crystal  case  method  remark  shortest K–As bond length, q = -1 [Å]
cubic boron arsenide  point defect K(i)  r²SCAN  this charge state isn't settled  2.43